Computed values

MACE-MPA-0 (machine-learned potential) gives BaIrO5 (#2) an E_form of -1.3 eV/atom.
DFT-r2SCAN predicts that an Ag_Ir center in IrRhCoAl3 (#99) (1 in every 4 substituted) has a unit-cell edge length a of 2.952 angstrom, a c-axis length of 8.882 angstrom, a mean dopant–neighbour distance over the 14 closest atoms of 2.786 angstrom and an atomic volume change ΔΩ/Ω0 of 1.690 %.
DFT-PBEsol gives Hg substituting for Ag in Sr2AgO2Br (R-3m) (1 in 4) a net spin magnetization integrated over the cell of 1 μB and a maximum site-projected spin moment of 0.242 μB.
PET-OMAD-S (machine-learned potential) gives the (010) facet of Cs2AuCuSe2 (#12) (t_film = 8.1 Å) a γ_surf of 0.3 J m⁻².
HSEsol predicts that In6N2AsPSb2 (#8) has a volume per atom of 24 Å³ per atom.
PET-MAD-S 1.6+D3(BJ) (machine-learned potential) gives LaScH2I4 (#12) an E_form of -1.5 eV/atom.
DFT-HSE06 gives Rb4CdZnSn2 (C2/m) a calculated largest spacing between adjacent energy levels near the Fermi level of 0.634 eV and a calculated ε(lowest unoccupied) − ε(highest occupied) of 0.634 eV.
DFT-HSE06 gives the (11-20) facet of In3Ga2As2Sb3 (#160) (t_film = 4.4 Å) an ionization energy of 5.3 eV.
rVV10+SOC gives a (111)-oriented film of V (vanadium metal) (film thickness ~8 Å) a workfunction of 4.1 eV.
PET-OMat-S (machine-learned potential) predicts that a Sn_Zr center (15-fold site) in Zr3IrN (#63) (1 in every 18 substituted) has a ΔE_sub of 1.8 eV.
DFT-r2SCAN predicts that the (10-10) facet of YbAuSb (#186) (t_film = 4.0 Å) has an average nearest-neighbor distance ⟨dNN⟩ of 2.791 angstrom, a height difference between the highest and lowest nuclei in the film of 3.737 angstrom and a min. internuclear distance of 2.674 angstrom.
r2SCAN+D3(BJ)-ATM gives BaH2TeO2F4 (#31) a volume per atom of 13 Å³ per atom.